CuCPS (Cm)
functional: r2SCAN
enthalpy of formation: 0.42 eV atom⁻¹

β-Mn-type Mo3Al2C
functional: PBEsol
electronic density of states near the Fermi level (within about 0.4 eV): 0.665 states/eV per atom